First-principles data

According to HSE06 on r2SCAN+rVV10 geometries, a (111) superlattice of perovskite SrTiO3 and SrHfO3 (1 and 3 cation planes in turn, stress-free, space group P21/c) (remark: not checked against measurements) has a theoretical band gap of 4.7 eV.

At the PBEsol on r2SCAN geometries level, S on Rh's site at the top of the slip by 1/6[11-2] on (111) in Rh in Fm-3m (remark: not checked against measurements; a lower structure may be missing) shows a segregation energy (on the site nearest the fault plane, negative if bound) of -0.357 eV.

At the transition-state theory on rev-vdW-DF2//r2SCAN+rVV10 level, MoCl5 adsorbed on a full inhibitor layer of pivalic acid (bound by tBuCOOH → C5H9O* + O* + ½ H2; 2.6 per nm²) on bare Mo(110) surface (1.54 nm² cell, gas at 10 Pa) (remark: not checked against measurements; it binds more strongly between the inhibitors; the adsorbed precursor is ionized, so this holds only at about one per cell; with estimated vibrations) shows a log10 of the equilibrium fractional coverage by the intact molecule, ignoring reactions (400 °C) of -7.8.

At the HSE06 on r2SCAN+rVV10 geometries level, a stack of α-In2Se3-type In2S3 (fourfold side down), α-In2Se3-type In2S3 (fourfold side up) and α-In2Se3-type In2S3 (fourfold side up) (bottom to top) in AbBcA BaCcB CbAaC stacking (sites lettered from the bottom, anions in capitals) (remark: not checked against measurements) shows a share of the conduction band minimum on layer 2 from the bottom of 3 % and a share of the conduction band minimum on layer 3 from the bottom of 97 %.

At the DFT (PBEsol) level, Ag at the Σ13 (510)[001] STGB in fcc Cu (one solute atom per 0.98 nm²) (remark: the same calculation in r2SCAN missed its lab check) shows a segregation energy from a substitutional site in bulk Cu (negative if bound) (most stable site) of -0.86 eV.

According to rev-vdW-DF2 on r2SCAN+rVV10 geometries, one NH3 molecule in OSG network (SiCOH) of composition Si₂₇C₁₈O₄₅H₅₄ with 1.5 silicon atoms per CH3 group (at one cell's bottleneck, centred 1.82 Å from the nearest atom of the undisturbed glass, closest contact H to H 2.22 Å) (remark: not checked against measurements; the glass is a bond-switching model) has a barrier to permeation (highest point of the easiest path through the glass, relative to the free gas) of -0.08 eV and a barrier to diffusion (highest point of the easiest path through the glass, relative to the lowest site) of 0.33 eV.

At the r2SCAN meta-GGA level, substitutional boron on the oxygen site (B_O) in zircon-type HfSiO₄ (remark: the spin is unsure) shows a unpaired electrons (charge +5) of 0.0, a unpaired electrons (charge +3) of 0.0, a unpaired electrons (charge +2) of 1, a unpaired electrons (charge +1) of 0.0, a unpaired electrons (charge 0) of 1 and a unpaired electrons (charge -1) of 2.

According to ωB97M-V//ωB97X-D3(BJ), gaseous RuCl3(OH) (name: trichloro(hydroxo)ruthenium) has a ground-state spin multiplicity of 1.

At the r2SCAN meta-GGA level, wurtzite Al0.75Sc0.25N with Ga on 8.33% of the cation sites ((0001) film at 0% biaxial strain, one quasi-random Al32Sc12Ga4N48 cell) (remark: not checked against measurements) shows a longitudinal sound speed along c at open circuit of 9.09 km/s.

According to CCSD(T)//ωB97X-D3(BJ), the gas-phase ion-pair formation e⁻ + AlMe(NMe2) → Al(NMe2)⁺ + CH3⁻ + e⁻ (remark: not checked against measurements) has a thermochemical threshold energy at 0 K of 9.49 eV.

According to RPBE ΔSCF on r2SCAN+rVV10 geometries, an O atom (bonded to C, and to Ti of the surface; O-C 1.17 Å, O-surface Ti 2.45 Å; one of 3 alike) of intact adsorbed W(CO)6 on bare TiN(100) surface (coverage 0.86 per nm²) (remark: its lab check passed, but had no case like this) has a core-level O 1s binding energy (from the Fermi level, calibrated to one measured line) of 533.15 eV.

According to r2SCAN+rVV10//rev-vdW-DF2, CH₂NH* dissociation to CH₂N* + H* on the IrAl(110) surface exposing both Al and Ir (remark: the same calculation in rev-vdW-DF2 missed its lab check) has an activation barrier from the adsorbed reactant of 1.16 eV and an energy of the transition state relative to the gas-phase reactant of -0.71 eV.